Computed values

| compound | symmetry | system | theory | decohesion stress at 0.25 Å opening without atomic relaxation [GPa] | decohesion stress at 0.41 Å opening without atomic relaxation [GPa] | decohesion stress at 0.45 Å opening without atomic relaxation [GPa] | decohesion stress at 0.65 Å opening without atomic relaxation [GPa] | decohesion stress at 0.9 Å opening without atomic relaxation [GPa] | decohesion stress at 1.4 Å opening without atomic relaxation [GPa] |
|---|---|---|---|---|---|---|---|---|---|
| cubic CoSi$_2$ | Fm$\bar{3}$m, #225 | cleavage through a sheet of Ir on Co sites in the (111) plane, fluorite-type structure, 2.05 Ir per nm² or 1 per 4 primitive cells of the plane, neutral cell, cut between atomic planes 1.53 Å apart, with Si outermost on both sides | DFT-r2SCAN | 26.4 | 29.3 | 29.2 | 26.5 | 20.7 | 8.45 |